{"formula": "Ir3CoSi2(110) slab", "sg": "#26", "case": "3.5 Å film", "xc": "HSE06", "remark": "doubtful", "vacuum work function [eV]": 4.90}
{"formula": "TaAl(001) slab", "sg": "#141", "case": "10.7 Å film", "xc": "r2SCAN", "vacuum work function [eV]": 4.14}